Calculated properties

## Na1 Rb1 S1 [P4/nmm], (100) surface plane, 9.3-Å-thick slab
sX-LDA results
electron affinity χ: 1.71 eV

## orthorhombic V2O5 [Pmmn], (100) surface plane, 5.3-Å-thick slab
DFT (PBEsol) results
electron affinity χ: 5.81 eV
measured: V2O5 (Pmmn): electron affinity = 6.46 eV